DFT results

a free-standing (010) film of 6 cation layers cut from polar orthorhombic (Pca21) HfO2, polar axis c, 2×1 cell, bare, doped with 2 N for O and 1 O vacancy per 53 Å² cell, dopants in the middle layers
functional: r²SCAN+rVV10
remark: not checked against measurements; the doped film is only metastable; includes a rearrangement of a face; its sign can depend on which middle layer the dopants took
doping-induced change in the work function difference between faces (initially higher vacuum-level face minus initially lower): -0.02 eV

alpha-quartz silica (space group P3221, #154), Ge substitutional on Si paired with an interstitial Cu atom, charge +2, spin 1/2, about C1 symmetry, nucleus: Cu with 4 O at 1.88 to 2.24 Å, part of the defect and with the most spin
functional: DFT-HSE06
remark: not checked against measurements
⁶³Cu NQCC (eQV_zz/h): -80.4 MHz
EFG asymmetry (Vxx − Vyy)/Vzz: 0.68